Calculated properties

## monoclinic SiTc2W (space group Cm)
r²SCAN results
ΔHf: -0.01 eV atom⁻¹

## orthorhombic Al15Ni8O32Si (space group Cmm2)
r²SCAN results
ΔHf: -2.64 eV atom⁻¹

## tetragonal Cl2CsHg2 (space group P4/mmm)
r²SCAN+rVV10 results
ΔHf: -1.04 eV atom⁻¹

## monoclinic CsIn2Sb3 (space group Pm)
r²SCAN+rVV10 results
ΔHf: -0.32 eV atom⁻¹

## rhombohedral InSbTeZn (space group R3m)
r²SCAN+rVV10 results
ΔHf: -0.32 eV atom⁻¹

## Sr3Mg8Rh4 (space group Fm-3m)
r²SCAN results
ΔHf: -0.28 eV atom⁻¹

## rhombohedral PdSeSr2 (space group R-3m)
r²SCANh results
ΔHf: -1.41 eV atom⁻¹

## orthorhombic CaMgS4Sn (space group Pnma)
r²SCAN+rVV10 results
ΔHf: -1.41 eV atom⁻¹

## tetragonal Al2LiSc5 (space group P4/mmm)
r²SCAN results
ΔHf: -0.19 eV atom⁻¹

## monoclinic Si (space group P2/m)
r²SCAN results
ΔHf: 0.10 eV atom⁻¹

## hexagonal FeN2W (space group P-6m2)
r²SCAN results
ΔHf: -0.43 eV atom⁻¹

## tetragonal I3LiLu2 (space group I4/mmm)
r²SCAN results
ΔHf: -1.02 eV atom⁻¹

## tetragonal ReSi10W4 (space group I4/m)
r²SCAN results
ΔHf: -0.30 eV atom⁻¹

## Mg7Sc14Zr2Te28Se4 (space group Cm), no spin
r²SCAN+rVV10 results
ΔHf: -1.33 eV atom⁻¹

## trigonal B8Hf3Hg2NPbSc3 (space group P3m1), NM calculation
r²SCAN results
ΔHf: -0.92 eV atom⁻¹

## orthorhombic CuLa2Ni2 (space group Cmcm)
r²SCAN results
ΔHf: -0.24 eV atom⁻¹

## wurtzite-derived N3SbZn2
r²SCAN+rVV10 results
ΔHf: -0.03 eV atom⁻¹

## monoclinic Ga2GeMgP4 (space group Pc)
r²SCAN results
ΔHf: -0.44 eV atom⁻¹

## monoclinic Ag12Ca5CdTe12 (space group C2/m)
HSEsol results
ΔHf: -0.73 eV atom⁻¹

## orthorhombic La3NbO7 (space group Pnma)
r²SCAN results
ΔHf: -3.58 eV atom⁻¹

## tetragonal O6PbRb2Ti2 (space group I4/mmm)
r²SCAN results
ΔHf: -2.52 eV atom⁻¹

## triclinic Al7Li3MgSb4Te8Zn (space group P1)
r²SCAN+rVV10 results
ΔHf: -0.60 eV atom⁻¹

## monoclinic ordered AlAs0.125P0.875 (space group P2/m)
r²SCAN results
ΔHf: -0.69 eV atom⁻¹

## tetragonal O4SZn (space group I-4)
HSE06 results
ΔHf: -1.53 eV atom⁻¹
measured: O4SZn (Pnma): formation enthalpy = -978.55 kJ/mol (298 K)